Computed values

Within r²SCAN+U, MnVO4 (C2/c) is found to have a formation energy of -2.21 eV atom⁻¹.
monoclinic Sc4FeBe (P2/m, monoclinic) was studied in r2SCAN, where its formation energy equals 0.04 eV atom⁻¹.
Within r2SCAN, tetragonal RbFeTe2 (I-4m2, tetragonal) is found to have a formation energy of -0.57 eV atom⁻¹.
Within r²SCAN+rVV10, CaMgTe2 (R-3m) is found to have a formation energy of -1.44 eV atom⁻¹.
orthorhombic Te2S (Pmc2_1, orthorhombic) was studied in r²SCAN+rVV10, where its formation energy equals 0.02 eV atom⁻¹.
Within r²SCAN+rVV10, tetragonal Ag22Cd14Zn8S9 (P-4m2, tetragonal) is found to have a formation energy of -0.33 eV atom⁻¹.
monoclinic Mn2InCrS6 (C2/m, monoclinic) was studied in r²SCAN+rVV10, where its formation energy equals -0.87 eV atom⁻¹.
monoclinic Ni2WO5 (Cc, monoclinic) was studied in r²SCAN+U, where its formation energy equals -1.67 eV atom⁻¹.
Within r2SCAN, tetragonal NaBa3Sc2InAs2O5 (I-4m2, tetragonal) is found to have a formation energy of -2.53 eV atom⁻¹.
Within r²SCAN+rVV10, LaBiZnO4 (P21/m) is found to have a formation energy of -2.17 eV atom⁻¹.
Within r²SCAN+U, rhombohedral NiGaO3 (R3m, rhombohedral) is found to have a formation energy of -1.45 eV atom⁻¹.
Within r²SCAN+rVV10, orthorhombic NiSi2S5 (Pnma, orthorhombic) (ISPIN = 1) is found to have a formation energy of -0.62 eV atom⁻¹.
trigonal Cu6In (P-3m1, trigonal) was studied in r2SCAN, where its formation energy equals 0.00 eV atom⁻¹.
Within HSE06, orthorhombic Rb2SnO3 (Cmcm, orthorhombic) is found to have a formation energy of -1.57 eV atom⁻¹.
orthorhombic Ge2S3F2 (C222_1, orthorhombic) was studied in r²SCAN+rVV10, where its formation energy equals -1.16 eV atom⁻¹.
hexagonal AgSi3As5 (P6_3mc, hexagonal) was studied in r²SCAN+rVV10, where its formation energy equals 0.03 eV atom⁻¹.
trigonal AgPt2S3 (P-3m1, trigonal) was studied in r2SCAN, where its formation energy equals -0.41 eV atom⁻¹.
MnScN2 (P21/c) was studied in r2SCAN, where its formation energy equals -1.36 eV atom⁻¹.
Ru2WO7 (Pc) was studied in r²SCAN+rVV10, where its formation energy equals -1.63 eV atom⁻¹.
triclinic BiInNbTe5 (P1, triclinic) was studied in r²SCAN+rVV10, where its formation energy equals -0.38 eV atom⁻¹.
Within r²SCAN+U, triclinic BaMnNbO5 (P-1, triclinic) is found to have a formation energy of -2.85 eV atom⁻¹.
Within r2SCAN, tetragonal SrCu4O3 (I4_1/amd, tetragonal) is found to have a formation energy of -0.94 eV atom⁻¹.
Within r2SCAN, MgCo2Be8Si (P3m1) is found to have a formation energy of -0.15 eV atom⁻¹.
Within r²SCAN+rVV10, triclinic Ag5SbPON (P1, triclinic) is found to have a formation energy of -0.39 eV atom⁻¹.